formula; case; theory; remark; minimum adsorbate–surface W–Si distance [angstrom]; d_max(W-F) within the adsorbate [angstrom]; intra-adsorbate W–O bond length [angstrom]
WOF4 adsorbed on the Si-terminated (112) surface of tetragonal WSi2 precovered with Si at 14.5 nm⁻²; 1.24 nm² cell; rev-vdW-DF2; "an adsorbed state may be short-lived; the search may have missed a lower arrangement of the layer"; 3.05; 1.89; 1.70